DFT results

We ran r²SCAN with spin-orbit coupling, by independent particles and with the shift to HSE06's gap, at long wavelengths on Cd17Ge2Te17 (Pmm2, no. 25) (gap: HSE06, wavelength: 589, thickness: 500) and found that its index of refraction n(λ → ∞) at the independent-particle level with spin-orbit effects is 2.87 and its long-wavelength birefringence in the independent-particle approximation with spin-orbit coupling is 0.063.

We ran r²SCAN with spin-orbit coupling, by independent particles and with the shift to HSE06's gap, at long wavelengths on 2H ε-gallium monoselenide (gap: HSE06, wavelength: 589, thickness: 500) and found that its index of refraction n(λ → ∞) at the independent-particle level with spin-orbit effects is 2.67 and its long-wavelength birefringence in the independent-particle approximation with spin-orbit coupling is 0.058.